{"compound": "Al₃GaS₄F₄", "space_group": "P3m1", "method": "rVV10", "c13 [GPa]": 17.63, "c33 [GPa]": 37.35, "c44 [GPa]": 11.15, "Hill-averaged Poisson ratio": 0.275}
{"compound": "MnHfSb2", "space_group": "P-3m1", "method": "HSE06", "c13 [GPa]": 43.96, "c33 [GPa]": 106.3, "c44 [GPa]": 58.81, "largest local spin magnetic moment μ_spin [μB]": 4.474, "Hill-averaged Poisson ratio": 0.246, "v_L (polycrystal) [km/s]": 3.754}
{"compound": "Pd2SSe", "space_group": "P-4m2", "method": "PBEsol", "c13 [GPa]": 105.3, "c33 [GPa]": 224.5, "c44 [GPa]": 9.78, "Hill-averaged Poisson ratio": 0.427, "v_L (polycrystal) [km/s]": 4.285, "polycrystalline transverse sound velocity [km/s]": 1.528}
{"compound": "EuLi4P3", "space_group": "P4/mmm", "method": "PBEsol", "c13 [GPa]": 22.73, "c33 [GPa]": 77.81, "c44 [GPa]": 43.78, "largest local spin magnetic moment μ_spin [μB]": 6.663, "Hill-averaged Poisson ratio": 0.181, "v_L (polycrystal) [km/s]": 5.362}
{"compound": "SrO₃", "space_group": "P4̄2₁m", "method": "r2SCAN", "c13 [GPa]": 34.06, "c33 [GPa]": 161.2, "c44 [GPa]": 34.73, "Hill-averaged Poisson ratio": 0.263, "v_L (polycrystal) [km/s]": 5.664, "polycrystalline transverse sound velocity [km/s]": 3.213}
{"compound": "WRh2", "space_group": "I4/mmm", "method": "HSE12s", "c13 [GPa]": 196.8, "c33 [GPa]": 495.6, "c44 [GPa]": 170.4, "Hill-averaged Poisson ratio": 0.289, "v_L (polycrystal) [km/s]": 5.722, "polycrystalline transverse sound velocity [km/s]": 3.116}
{"compound": "AuPb", "space_group": "P6₃/mmc", "method": "HISS+SOC", "c13 [GPa]": 54.02, "c33 [GPa]": 137.2, "c44 [GPa]": 22.40, "Hill-averaged Poisson ratio": 0.386, "v_L (polycrystal) [km/s]": 2.643, "polycrystalline transverse sound velocity [km/s]": 1.138}
{"compound": "NaLuTe2", "space_group": "P63/mmc", "method": "r2SCAN", "c13 [GPa]": 16.23, "c33 [GPa]": 59.28, "c44 [GPa]": 7.10, "Hill-averaged Poisson ratio": 0.304, "v_L (polycrystal) [km/s]": 2.982, "polycrystalline transverse sound velocity [km/s]": 1.583}
{"compound": "K₂BrI", "space_group": "P4/mmm", "method": "LDA", "c13 [GPa]": 4.36, "c33 [GPa]": 44.03, "c44 [GPa]": 3.98, "Hill-averaged Poisson ratio": 0.299, "v_L (polycrystal) [km/s]": 2.961, "polycrystalline transverse sound velocity [km/s]": 1.586}
{"compound": "SrHSeBr", "space_group": "P63mc", "method": "r2SCAN", "c13 [GPa]": 17.22, "c33 [GPa]": 20.06, "c44 [GPa]": 12.52, "Hill-averaged Poisson ratio": 0.401}
{"compound": "Al₆NP₄As", "space_group": "P3m1", "method": "r2SCAN", "c13 [GPa]": 50.80, "c33 [GPa]": 205.1, "c44 [GPa]": 43.37, "Hill-averaged Poisson ratio": 0.326, "Vickers hardness (empirical model) [GPa]": 5.669, "v_L (polycrystal) [km/s]": 7.308}
{"compound": "Cu₂MoSe₄", "space_group": "I4̄2m", "method": "LDA", "c13 [GPa]": 15.25, "c33 [GPa]": 36.42, "c44 [GPa]": 11.65, "Hill-averaged Poisson ratio": 0.254}